Simulation summary

Compound & Functional & Remark & Thermochemical threshold energy at 0 K [eV] \\
\hline
gas-phase dissociative electron attachment e⁻ + InMe2(AsH3) → InMe(AsH3) + CH3⁻ & PBE0-D3(BJ)//ωB97X-D3(BJ) & not checked against measurements & 1.25 \\